DFT results

| crystal | case | functional | remark | result |
|---|---|---|---|---|
| N occupying the oxygen site in amorphous 3:1:2 In-Ga-Zn oxide | at an O site originally bonded to In at 2.08 Å, In at 2.09 Å, In at 2.12 Å, Fermi level at the conduction band minimum, against ½N2 and ½O2 | r2SCAN meta-GGA | a learned potential made the glass; not checked against measurements, and a related check on crystals missed; one site in one model; in a larger cell the conduction band may take its electrons | defect formation energy E^f[X^q] for q = -1 4.52 eV |
| cyclo[C(CH₃)CH₂CH₂CHCH]* on Ir(211) | - | RPBE//rev-vdW-DF2 | the same calculation in rev-vdW-DF2 missed its lab check | formation energy with CH₄(g) and H₂(g) as reference states 5.15 eV |
| chlorine interstitial defect in a-In-Zn-O, In/Zn = 1/1 | at a site where it rests at charge -1 as a chloride ion, with Cl bonded to In at 2.41 Å, Zn at 2.61 Å, Zn at 2.80 Å, Fermi level at the conduction band minimum, against ½Cl2 | DD-PBE0 | a learned potential made the glass; not checked against measurements; one site in one model | defect formation energy E^f[X^q] for q = -1 -1.17 eV |
| RuCl(CO)₂ on Al-terminated RuAl(100) | - | r2SCAN+rVV10//rev-vdW-DF2 | the same calculation in rev-vdW-DF2 missed its lab check | reaction energy of formation from solid ruthenium and the gases CH₄, H₂O, HCl and H₂ 1.42 eV |
| O vacancy near the interface of monoclinic HfO₂(001) on amorphous SiO₂ | 1.5 Å into the monoclinic HfO2 from interface 1, at a site bonded to 3 Hf, Fermi level at the VBM of monoclinic HfO2, against O2 molecules | HSE06 hybrid DFT | one site in one model; not checked against measurements | E^f (q = +2) -0.52 eV; E^f (q = +1) 2.87 eV; E^f (q = 0) 6.85 eV; E^f (q = -1) 12.28 eV; E^f (q = -2) 18.18 eV |
| cyclo[C(CC)CCHCHCHCH]* on Ru(101̄5) | - | rev-vdW-DF2 | this method missed its lab check | formation energy with CH₄(g) and H₂(g) as reference states 7.03 eV |
| CH₃CHCH adsorbed on the silicon-terminated (021) face of the C49 polymorph of TiSi₂ (a axis shortest, b axis longest) | - | RPBE//rev-vdW-DF2 | the same calculation in rev-vdW-DF2 missed its lab check | formation energy with CH₄(g) and H₂(g) as reference states 2.90 eV |
| H_i in the interfacial region of Si₄O₅N₂ on Si(001) | 5.5 Å into the Si from interface 1, bonded to 2 Si at charge +1, bonded to 1 Si at charge -1, Fermi level at the VBM of Si, against H2 molecules | r2SCAN meta-GGA | one site in one model; its depth differs with its charge; not checked against measurements | E^f (q = -1) 2.12 eV |
| B2 adsorbed on Si-terminated PtSi(011) (axes b < a < c) | - | optB88-vdW//rev-vdW-DF2 | the same calculation in rev-vdW-DF2 missed its lab check | formation energy with BH₃(g) and H₂(g) as reference states 0.29 eV |
| N occupying the oxygen site in amorphous 10:1:1 In-Ga-Zn oxide | at an O site originally bonded to Ga at 1.87 Å, In at 2.19 Å, In at 2.31 Å, Fermi level at the conduction band minimum, against ½N2 and ½O2 | HSE06 hybrid DFT | a learned potential made the glass; not checked against measurements, and a related check on crystals missed; a single hole may be bound too weakly; one site in one model | defect formation energy E^f[X^q] for q = 0 4.46 eV |
| RuH(PF₃) adsorbed on Ru/Si-terminated CsCl-type RuSi(110) | - | RPBE//rev-vdW-DF2 | the same calculation in rev-vdW-DF2 missed its lab check | formation energy referenced to solid Ru and gas-phase HF, PH₃ and H₂ -1.10 eV |
| SiIN(C(CH₃)(NCH(CH₃)₂))(CH(CH₃)₂) adsorbed on the mixed Co/Si termination of CoSi(100) | - | rev-vdW-DF2 | this method missed its lab check | ΔE_form against gas-phase CH₄, NH₃, SiH₄, HI and H₂ 3.12 eV |
| CH₂NC adsorbed on Si-terminated MnP-type RhSi(011) (axes b < a < c) | - | optB88-vdW//rev-vdW-DF2 | the same calculation in rev-vdW-DF2 missed its lab check | formation energy relative to CH₄(g), NH₃(g) and H₂(g) 3.14 eV |
| CH₂CHCH* on O-precovered Mo(110), 9.1 O nm⁻² | 1.75 nm² cell | rev-vdW-DF2 | this method missed its lab check on clean surfaces | formation energy with CH₄(g) and H₂(g) as reference states 2.51 eV |
| F occupying the oxygen site in amorphous 1:1:2 In-Ga-Zn oxide | at an O site originally bonded to Zn at 1.94 Å, Zn at 2.00 Å, In at 2.12 Å, Ga at 2.14 Å, Fermi level at the conduction band minimum, against ½F2 and ½O2 | HSE06 (relaxed in HSE06) | a learned potential made the glass; not checked against measurements; one site in one model | defect formation energy E^f[X^q] for q = -1 0.59 eV |
| O vacancy near the interface of a-Al₂O₃ on In₂O₃(001) in the bixbyite (Ia-3) structure | 1.2 Å into the amorphous Al2O3 from interface 1, at a site bonded to 2 Al + 1 In, Fermi level at the VBM of bixbyite In2O3, against O2 molecules | HSE06 hybrid DFT | one site in one model; a lower structure may be missing; not checked against measurements | E^f (q = +2) -2.24 eV |